## calcium copper oxide (CaCu2O3) (Pmmn)
r²SCAN results
volume: 12.2 Å3/atom

## calcium vanadium oxide (Ca2V3O8) (C2/m)
PBEsol results
remark: doubtful
volume: 11.5 Å3/atom

## YHfNi2Al4 (Amm2)
r²SCAN results
volume: 16.3 Å3/atom

## Ge2Sn2SeTe3 (P4mm)
PET-OMat-S (machine-learned potential) results
volume: 29.3 Å3/atom

## In2SeS (P2/m)
PBEsol results
volume: 24.3 Å3/atom

## Ti3Mo2Al intermetallic (P4/mmm)
r²SCAN results
volume: 16.0 Å3/atom

## TaNb2W2Mo (Amm2)
PBEsol results
volume: 16.4 Å3/atom

## W3GeSi5 (I4mm)
PBEsol results
volume: 13.6 Å3/atom